formula	symmetry	system	method	remark	lattice thermal conductivity at 300 K (1e17 defects/cm³) [W/(m K)]	lattice thermal conductivity at 300 K (1e18 defects/cm³) [W/(m K)]	lattice thermal conductivity at 300 K (1e19 defects/cm³) [W/(m K)]	lattice thermal conductivity at 300 K (1e20 defects/cm³) [W/(m K)]
3C-SiC	F-43m	Mg on C's site, charge +4, Mg relaxed off the site, like an interstitial beside a vacancy, no free-carrier scattering	r2SCAN + T-matrix and Boltzmann transport	this method missed its lab check on dopants that give free carriers; the defect's scattering is probably a little low; may not be converged in the phonon mesh	501	472	362	184